Computed values

- free-standing (100) slab of antipolar orthorhombic (Pbca) ZrO2 with 6 cation layers, Miller indices referred to a 10.1 × 5.3 × 5.1 Å cell, 1 HCl adsorbed per 27 Å² surface cell on each side: r2SCAN+rVV10 (remark: not checked against measurements) mean d(M–Cl_2c) at the surface 2.75 angstrom, Bader partial charge averaged over surface chlorine atoms bridging 2 cations -0.69 e, mean d(M–O_2c) at the surface 1.94 angstrom, Bader partial charge averaged over surface oxygen atoms bridging 2 cations -1.17 e, mean d(M–O_4c) at the surface 2.20 angstrom, Bader partial charge averaged over surface oxygen atoms bridging 4 cations -1.37 e
- freestanding (111)-oriented Hf0.5Zr0.5O2 thin film 5 cation layers thick, cut from the ferroelectric orthorhombic Pca2_1 phase, both faces modified, each with 1 × (2 Cl replacing one O) per 45 Å² cell, Hf and Zr occupying alternate planes, polar along c: r2SCAN+rVV10 (remark: not checked against measurements; it may have no barrier to the lower form; only metastable) average M–Cl_2c bond length on the positive polar face 2.69 angstrom, average Bader charge on Cl atoms bonded to 2 cations at the positively polarized surface -0.70 e, average M–Cl_3c bond length on the positive polar face 2.75 angstrom, average Bader charge on Cl atoms bonded to 3 cations at the positively polarized surface -0.72 e, average M–O_3c bond length on the positive polar face 2.13 angstrom, average Bader charge on O atoms bonded to 3 cations at the positively polarized surface -1.30 e